## H-terminated Si(100)-(2×1) (one H per dimer atom), O atom (in CH3O2; bonded to C, and to Si of the surface) of reacted HCOOH (turned into CH3O2 (with H from the slab, on Si)), θ = 0.85 nm⁻²
PBEsol ΔSCF on r²SCAN+rVV10 geometries results
remark: not checked against measurements; other products may be lower
core-level O 1s binding-energy shift (relative to O bonded to C in gaseous HCOOH): -2.44 eV

## amorphous InGaZnO_x (In/Ga/Zn molar ratio 5/1/6), Zn atom (bonded to 5 O; 3.97 Å from the defect) at an O vacancy holding two H (charge 0; as two H on metals; the missing O was bonded to 1 In and 3 Zn; nearest metals Zn at 1.9 Å, Zn at 1.9 Å, In at 2.1 Å, Zn at 2.2 Å and In at 3.6 Å)
DFT-r2SCAN results
remark: not checked against measurements; a learned potential made the glass; with the core hole its sign may differ
initial-state Zn 1s binding-energy shift (relative to its element's mean in the defect-free film): -0.01 eV
initial-state Zn 1s binding-energy shift (relative to the same atom without the defect): 0.18 eV

## gas-phase negative ion formation via e⁻ + OsBr2 → OsBr⁻ + Br
CCSD(T)//ωB97X-D3(BJ) results
remark: not checked against measurements; includes a large, rough spin-orbit shift
thermochemical threshold energy at 0 K: 1.59 eV

## an isolated pair of neutral Sr and Pt atoms, lowest electronic state found, spin-unrestricted
scalar-relativistic r²SCAN results
net number of unpaired spins (1.5 Å apart): 0.00
net number of unpaired spins (1.6 Å apart): 0.00
net number of unpaired spins (1.8 Å apart): 0.00
net number of unpaired spins (2 Å apart): 0.00
net number of unpaired spins (2.2 Å apart): 0.00

## extra Zn atom in porous organosilicate dielectric (SiCOH) with 2 CH3 : 3 Si, q = 0, average of the lowest-energy sites of the cells
HSE06 on r²SCAN geometries results
remark: not checked against measurements; the glass is a bond-switching model
solution energy (against a free Zn atom): -0.01 eV

## β-Si3N4(0001) with 6.0 F and 6.0 NH per nm², C atom (in CH3; bonded to 3 H, and to Si of the surface) of reacted AlMe3 (split into C2H6AlF (with F from the slab, with no bond to the surface) and CH3 (on Si)), θ = 0.67 nm⁻²
r²SCAN ΔSCF on r²SCAN+rVV10 geometries results
remark: not checked against measurements; other products may be lower
core-level C 1s binding-energy shift (relative to C bonded to 3 H and Al in gaseous AlMe3): 0.36 eV
initial-state part of the C 1s shift (relative to C bonded to 3 H and Al in gaseous AlMe3): 1.68 eV
final-state (screening) part of the C 1s shift (relative to C bonded to 3 H and Al in gaseous AlMe3): -1.32 eV

## reaction 3 Ir(Me-amd)(CO)2(g) + 5 SiH4(g) → Ir3Si5(s) + 3 CH3CHNCH3(g) + 3 HCN(g) + 6 CO(g) + 23/2 H2(g), Me-amd: N,N'-dimethylacetamidinate
r²SCAN+rVV10//rev-vdW-DF2 results
remark: this method missed its lab check, putting depositions too far uphill
electronic reaction energy: 3.73 eV
reaction free energy with each gas at 1 bar (200 °C): -6.93 eV
reaction free energy with each gas at 1 bar (300 °C): -8.86 eV
reaction free energy with each gas at 1 bar (400 °C): -10.80 eV

## the gas-phase dissociation Hnacnac → nacnac + H, parent molecule: N,N'-dimethyl-2,4-pentanediimine (enamine), nacnac: the neutral radical of the N,N'-dimethyl-2,4-pentanediiminato ligand
r²SCAN-D4//ωB97X-D3(BJ) results
remark: not checked against measurements
bond dissociation energy at 0 K: 3.73 eV

## O-site vacancy in amorphous quaternary In–Ga–Zn–O, In:Ga:Zn = 3:1:1, sample #1, 168 atoms
r²SCAN + transition-state theory results
remark: a learned potential made the glass; not checked against measurements
activation energy of the defect's diffusivity (charge +2, 100 to 400 °C): 1.25 eV
log10 of the diffusivity's Arrhenius prefactor in cm²/s (charge +2, 100 to 400 °C): -0.8

## amorphous InGaZnO_x (In/Ga/Zn molar ratio 1/1/2), Zn atom (bonded to 4 O at 1.93 to 2.05 Å) (the lower in coupling of 2 such), pristine, quenched model 5
HSE06 on r²SCAN geometries results
remark: such values missed their lab check; a learned potential made the glass
quadrupole coupling C_Q of ⁶⁷Zn: -14.9 MHz

## metathesis reaction RuOF4 + Si2H6 → RuH(O)F3 + SiH3SiH2F in the gas phase
ωB97X-D3(BJ) results
remark: a species has a lower, rearranged form
reaction entropy at 298 K and 1 bar: 32.2 J/(mol K)
zero-point contribution to the reaction enthalpy: 2.8 kJ/mol

## scandium-doped tetragonal Hf0.5Zr0.5O2 (space group P42/nmc) with Sc on 6.25% of its cation sites and compensating vacancies on 1.56% of its O sites, Hf15Zr15Sc2O63 SQS supercell, one configuration, matched to the polar phase's (001) plane at -2% biaxial strain, own lowest-energy orientation
r²SCAN+rVV10 results
effective coordination number of Sc: 6.6
mean bond length of Sc: 2.147 Å
effective coordination number of Hf: 6.8
mean bond length of Hf: 2.129 Å
effective coordination number of Zr: 7.0
mean bond length of Zr: 2.153 Å

## O2 adsorbed on Si-CH3-terminated a-SiO2 (4.1 Si-CH3 nm⁻²), adsorbed as the whole molecule, 0.69 per square nanometre
r²SCAN+rVV10 results
remark: not checked against measurements; one small patch, and a learned potential made the glass; at best metastable, as a reacted form is lower in r2SCAN+rVV10
adsorption energy (negative if bound): -0.14 eV

## slab model of the orthorhombic Pca21 HfO2 (111) surface (free-standing, 8 cation layers), P ∥ c, 4 × (O → 2 F) per face, 45 Å² cell
r²SCAN+rVV10 results
remark: not checked against measurements
spacing between cation layers 7 and 8 (counted from the polarization's positive face): 3.368 Å

## gaseous WCl5⁻, triplet, anion of: tungsten pentachloride
ωB97X-D3(BJ) results
zero-point energy: 0.165 eV
lowest harmonic wavenumber: 77 cm-1
highest harmonic wavenumber: 393 cm-1

## NiSi [Pnma], unsupported (100) film with a thickness of 1.79 nm, made, atomic layers: 28, termination: Si on Ni (both surfaces), as-cut outer layer spacing: 0.87 Å
DFT-r2SCAN results
remark: this method missed its lab check on elements' work functions
work function: 4.93 eV